Calculated properties

Q: What does r2SCAN+D3(BJ) give for rhombohedral HfZrTiS6 (space group R3)?
A: The unit-cell edge length a is 6.184 Å, the c is 17.37 Å, the ρ_calc is 4.415 g/cm3, the mean distance to the closest neighbouring atom is 2.466 Å and the average layer-to-layer distance is 5.791 Å.

Task: estimate the rev-vdW-DF2 result for hexagonal ordered W0.5Mo0.5Te2 (space group P-6m2).
Answer: unit-cell edge length a 3.534 Å and c 14.09 Å